| crystal | space group | case | theory | workfunction [eV] |
|---|---|---|---|---|
| ZrTa2C2 | R-3m | (0001) surface | r2SCAN meta-GGA | 4.96 |
| Ni3Si4 | R-3m, no. 166 | (10-11) surface plane, spin-unpolarized | r2SCAN meta-GGA | 4.85 |
| Hf6In2N | P-3m1, no. 164 | (10-10) surface plane | r2SCAN meta-GGA | 4.11 |
| Y3Cu4Si4 | Immm, no. 71 | (114) surface plane | r2SCAN meta-GGA | 3.89 |
| Co4Pt | P21/m | (21-1) surface | r2SCAN+rVV10 | 4.95 |
| Co3Al2B2 | Cmmm, no. 65 | (111) surface plane | r2SCAN+rVV10 | 4.99 |
| BaRhSn | P4/nmm, no. 129 | (001) surface plane | r2SCAN meta-GGA | 1.67 |
| Ta2CrB2 | P4/mbm, no. 127 | (201) surface plane, spin-unpolarized | r2SCAN meta-GGA | 4.59 |
| GdNi2Sn | Pmma | (001) surface | r2SCAN meta-GGA | 3.89 |
| orthorhombic CaVO3 | - | (100) surface plane | r2SCAN meta-GGA | 4.21 |
| Nd2Ni2Al | Immm, no. 71 | (011) surface plane, spin-unpolarized | r2SCAN meta-GGA | 2.58 |
| TaTe5 | Cmcm, no. 63 | (041) surface plane | vdW-DF3-opt2 | 4.53 |